Simulation summary

Y6Zn4GaSn in C2/m; r2SCAN; mean distance from the Sn site to its 8 nearest neighbours: 3.175 Å